Simulation summary

According to DFT-PBEsol, CuZrTi (I4mm) (with the lattice vectors of HfZrCu) has a density of states within about 0.2 eV of the Fermi level of 0.664 states/eV per atom and a mean Fermi velocity of 3.132 10⁵ m/s.